When Be on C's site next to Mg on C's site in C (Fd-3m) (charge 0, spin 1, about C3v symmetry, nucleus: C with 4 C at 1.53 to 1.54 Å, 2.39 Å from the atom with the most spin, mean of 6 alike) is calculated with hybrid DFT (HSE06), the A_iso(¹³C) is 11.8 MHz, the ¹³C anisotropic hyperfine parameter b (A∥ = a + 2b) is 2.34 MHz, the Voronoi atomic spin population ρ is 0.033 electrons, the N_s↑ − N_s↓ in the atom's PAW sphere is 0.004 electrons and the l = 1 component of the spin population in the atom's PAW sphere is 0.022 electrons.
We ran PBEsol on HSE06 geometries on Au_Si in 4H-SiC (4H polytype, charge -1, spin 1, on the hexagonal site of Si, about Cs symmetry, nucleus: C with 4 Si at 1.87 to 1.89 Å, 4.78 Å from the atom with the most spin, mean of 2 alike) (remark: the ground state is unsure) and found that its A_iso(¹³C) is 8.29 MHz, its ¹³C anisotropic hyperfine parameter b (A∥ = a + 2b) is 1.84 MHz and its Voronoi atomic spin population ρ is 0.035 electrons.